1. (110)-oriented BeCdO2 surface (I-42d, no. 122), 6.5 Å film: DFT (r2SCAN) valence band maximum below the vacuum level 6.03 eV